Simulation summary

When the reaction SiMe3(NMe2) → C5H14NSi* + H* (by C-H scission; SiMe3(NMe2) = (dimethylamino)trimethylsilane) on clean (110) facet of Cu (slab cell with a surface area of 1.08 nm²) is calculated with r2SCAN+rVV10, the Bader net atomic charge of the reacting C at the saddle point is -0.98 e and the Bader net atomic charge of the reacting H at the saddle point is -0.08 e.
We ran r2SCAN+rVV10 on the reaction Ru(chd)(CO)3 → Ru(chd)(CO)2* + CO* (Ru(chd)(CO)3 = tricarbonyl(1,3-cyclohexadiene)ruthenium) at a full inhibitor layer of ethanol (bound by EtOH → C2H5O* + ½ H2; 5.7 per nm²) on clean (0001) facet of Ru (slab cell with a surface area of 1.57 nm²) (remark: the inhibitors move aside, over an unknown barrier) and found that its Bader net atomic charge of the reacting C at the saddle point is 0.72 e.
When the reaction Hf(OtBu)4 → C16H35HfO4* + H* (by C-H scission; Hf(OtBu)4 = tetrakis(tert-butoxo)hafnium) at a full inhibitor layer of 3-hexyne (bound by hexyne → C6H9* + ½ H2; 3.4 per nm²) on clean (110) facet of W (slab cell with a surface area of 1.48 nm²) is calculated with r2SCAN+rVV10, the Bader net atomic charge of the reacting C at the saddle point is -0.27 e and the Bader net atomic charge of the reacting H at the saddle point is -0.19 e.
When the reaction NMe3 → C3H8N* + H* (by C-H scission; NMe3 = trimethylamine) on clean (110) facet of Mo (slab cell with a surface area of 1.12 nm²) is calculated with r2SCAN+rVV10, the Bader net atomic charge of the reacting C at the saddle point is 0.08 e and the Bader net atomic charge of the reacting H at the saddle point is -0.15 e.
When the reaction BH3(g) → BH2* + H* (dissociative adsorption; BH2 goes to the C atom and H to the Si atom) at an atom of a step's edge and a top atom bonded to it (bare Si and bare C) on otherwise H-covered 4H-SiC(000-1) with bilayer steps (2.62 nm² cell) is calculated with r2SCAN+rVV10, the Bader net atomic charge on the reacting C atom, transition state is -2.82 e, the Bader net atomic charge on the reacting Si atom, transition state is 2.76 e, the Bader net atomic charge on the reacting B atom, transition state is 1.83 e and the Bader net atomic charge on the reacting H atom, transition state is -0.65 e.
When the reaction O-AlMe(OiPr)* + O3 → O-AlMe(OCMe2-OOOH)* (oxidant's insertion; following O-H* + AlMe2(OiPr) → O-AlMe(OiPr)* + CH4; the grafted Al is bonded to one O and one OH of the surface) on α-cristobalite SiO2(101) with 4.9 single silanols per nm² (1.63 nm² cell) is calculated with r2SCAN+rVV10 (remark: the saddle covers only part of the step), the Bader net atomic charge on the reacting C atom, transition state is 0.51 e and the Bader net atomic charge on the reacting H atom, transition state is 0.29 e.